Calculated properties

| Compound | Symmetry | Case | Functional | Remark | Result |
|---|---|---|---|---|---|
| HfSiO4 | I41/amd | Si–P defect pair (Si_Hf–P_Si), most stable geometry for each charge state | DFT-r2SCAN | not checked against measurements | (+/0) thermodynamic transition level above the valence band edge 4.15 eV; d(E_T − E_V)/dp, +1/0 level 68 meV/GPa; pressure coefficient of the energy separation from the (+1/0) level up to the CBM -43 meV/GPa |
| Aurivillius-phase SrBi2Ta2O9 | Cmc21 | Cr in an interstitial position | G0W0 from r²SCAN + r²SCAN relaxation energies | a lower state may be missing; less sure for a partly filled d or f shell; an unsure finite-size correction; the host's gap is unsure; not converged with the cell's size; not checked against measurements | (6+/5+) thermodynamic transition level above the valence band edge 1.11 eV |